Calculated properties

At the HSE06-D3(BJ)//r2SCAN+rVV10 level, the reaction [C4H7O2]* + HfCl4 → Cl* + [C4H7O2]HfCl3* at a full inhibitor layer of butanoic acid (bound by nPrCOOH + OH* → C4H7O2* + H2O; 5.0 per nm²) on amorphous HfO2 with 6.7 OH per nm² (1.19 nm² cell) (remark: not checked against measurements; a higher saddle may lie on the way; an unconfirmed saddle; one patch of a glass that a learned potential made) shows a transition-state energy relative to the separated reactants of 0.20 eV and a ΔE‡ (from the adsorbed state) of 0.75 eV.
According to r2SCAN+rVV10, the reaction Si-H* + MoCl5 → Si-Cl* + MoHCl4 on 4H-SiC(0001), with one H on each top Si atom (0.98 nm² cell) (remark: this method missed its lab check on barriers; on the hexagonally stacked one of this polytype's two terraces) has a ΔE‡ (from the adsorbed state) of 1.48 eV and a transition-state energy relative to the separated reactants of 1.12 eV.
At the transition-state theory on ωB97M-V//r2SCAN+rVV10 level, tetrakis(dimethylamido)hafnium adsorbed on a full inhibitor layer of (dimethylamino)trimethylsilane (bound by SiMe3(NMe2) + H* → SiC3H9* + C2H7N; 3.4 per nm²) on OH/H-terminated Si(100)-(2×1) (one of each per dimer, all OH on the same side of the dimer row) (cell footprint 1.18 nm²) (remark: not checked against measurements; with estimated vibrations) shows a base-10 logarithm of the rate constant for desorption of the intact molecule in s⁻¹ at 150 °C of 12.5.
According to transition-state theory on r2SCAN+rVV10, the reaction Ru(acac)2(CO)2 → Ru(acac)2(CO)* + CO (Ru(acac)2(CO)2 = bis(acetylacetonato)dicarbonylruthenium) at a full inhibitor layer of acetic acid (bound by AcOH + OH* → C2H3O2* + H2O; 0.7 per nm²) on model SiOCH: methylated a-SiO2, 2.8 Si-CH3 nm⁻², 1.4 OH nm⁻² (lateral cell area 1.45 nm², under 10 Pa of gas) (remark: not checked against measurements; crowded by its periodic images; one patch of a glass that a learned potential made; the slab may have a lower form; with estimated vibrations) has a log10(ν / s⁻¹) of the reaction out of the adsorbed state at 250 °C of 11.7 and a common logarithm of the forward reaction rate coefficient (per second, from the adsorbed state) at 250 °C of -9.5.
According to transition-state theory on rev-vdW-DF2//r2SCAN+rVV10, bis(ethylcyclopentadienyl)ruthenium adsorbed on a full inhibitor layer of aniline (bound by aniline → C6H6N* + ½ H2; 3.5 per nm²), less one molecule per cell, on W(110) + (2×1)-O(3-fold hollow) at θ = 1/2 (cell footprint 1.70 nm²) (remark: not checked against measurements; with estimated vibrations) has an Arrhenius activation energy of molecular desorption at 250 °C of 0.87 eV, a base-10 logarithm of the rate constant for desorption of the intact molecule in s⁻¹ at 150 °C of 7.9, a base-10 logarithm of the rate constant for desorption of the intact molecule in s⁻¹ at 250 °C of 9.9 and a base-10 logarithm of the rate constant for desorption of the intact molecule in s⁻¹ at 350 °C of 11.2.
At the r2SCAN+rVV10 level, the reaction Cl* + HfCp(NMe2)3 → NMe2* + Hf(C5H5)Cl(NMe2)2 (HfCp(NMe2)3 = (cyclopentadienyl)tris(dimethylamido)hafnium) on β-Si3N4(0001) surface with 6.0 Cl atoms and 6.0 NH groups per nm² (cell footprint 1.50 nm²) (remark: this method missed its lab check on barriers) shows a ΔE‡ (from the adsorbed state) of 2.70 eV and a transition-state energy relative to the separated reactants of 2.07 eV.
According to rev-vdW-DF2//r2SCAN+rVV10, the reaction Ru(EtCp)2 → C14H17Ru* + H* (by C-H scission, on the surface's metal atoms; Ru(EtCp)2 = bis(ethylcyclopentadienyl)ruthenium) on bare cubic TaN(100), distorted (1.54 nm² cell) (remark: r2SCAN+rVV10 missed its lab check on barriers; a higher saddle may lie on the way; a structure isn't fully relaxed; its electronic state is in doubt; the ideal slab's distortion is peculiar to this cell) has a ΔE‡ (from the adsorbed state) of 1.08 eV and a transition-state energy relative to the separated reactants of 0.18 eV.
At the HSE06-D3(BJ)//r2SCAN+rVV10 level, the reaction Ru(chd)(CO)2* + H2 → Ru(chd)(CO)2(H2) (which leaves the surface) on amorphous Ta2O5 with 4.7 OH per nm² on which Ru(chd)(CO)3 has adsorbed as Ru(chd)(CO)2* with release of CO (cell footprint 1.27 nm²) (remark: not checked against measurements; one patch of a glass that a learned potential made; the precursor's own reaction is doubtful; the slab has a lower form) shows a final-state energy with products adsorbed, relative to reactants at infinite separation of -0.30 eV, a reaction energy between isolated reactants and isolated products of 0.87 eV and a desorption energy E_des of the gas-phase product of 1.17 eV.
According to HSE06-D3(BJ)//r2SCAN+rVV10, the reaction F* + MoCl5 → Cl* + MoFCl4 on amorphous Al2O3 with 7.2 F per nm² (1.11 nm² cell) (remark: not checked against measurements; one patch of a glass that a learned potential made; other bonds change too; the slab has a lower form) has a final-state energy with products adsorbed, relative to reactants at infinite separation of -1.68 eV, a reaction energy between isolated reactants and isolated products of 1.29 eV and a desorption energy E_des of the gas-phase product of 2.98 eV.
At the transition-state theory on r2SCAN+rVV10 level, the reaction HfCp(NMe2)3 → C11H22HfN3* + H* (by C-H scission; HfCp(NMe2)3 = (cyclopentadienyl)tris(dimethylamido)hafnium) at a full inhibitor layer of octylphosphonic acid (bound by OctPO3H2 → PC8H18O3* + ½ H2; 5.4 per nm²) on bare Cu(111) (1.48 nm² cell, gas at 10 Pa) (remark: not checked against measurements; a surface atom is drawn up, over an unknown barrier; from a constrained structure, not a true saddle; its electronic state is in doubt; with estimated vibrations) shows an activation energy for reaction out of the adsorbed state from the Arrhenius equation at 250 °C of 4.69 eV, a log10(ν / s⁻¹) of the reaction out of the adsorbed state at 250 °C of 12.7, a common logarithm of the forward reaction rate coefficient (per second, from the adsorbed state) at 250 °C of -32.4 and a log10 of the reaction probability at 250 °C of -47.2.
According to rev-vdW-DF2//r2SCAN+rVV10, tricarbonyl(trimethylenemethane)ruthenium adsorbed on a full inhibitor layer of 3-hexyne (bound by hexyne + H* → C6H11*; 3.1 per nm²) on TiN(111) with a full monolayer of O at the next-layer N lattice sites and 1/3 ML H bonded to O (cell footprint 1.62 nm²) (remark: not checked against measurements) has a molecular adsorption energy, E(surface + molecule) − E(surface) − E(molecule) of -0.34 eV.
At the r2SCAN+rVV10 level, bis(ethylcyclopentadienyl)ruthenium adsorbed on a full inhibitor layer of butylsilane (bound by SiH3(nBu) → SiC4H10* + H2; 6.3 per nm²), less one molecule per cell, on pristine Ru(0001) (cell footprint 1.57 nm²) (remark: the reference layer relaxed to a lower form) shows a closest-contact distance r_min from adsorbate H to inhibitor H of 2.25 Å, a height of the precursor's Ru relative to the undisturbed layer's topmost non-H atom of 2.9 Å and a net charge of the adsorbed molecule by Bader charge analysis of 0.01 e.